First-principles data

[PBEsol] monoclinic Nb2Ti4C3N3 (#6): a-axis lattice constant = 5.281 Å, lattice constant b = 3.041 Å, c lattice constant = 7.477 Å, mass density = 6.296 g cm⁻³, mean NN distance = 2.134 Å, cell angle beta (conventional cell) = 90.08 deg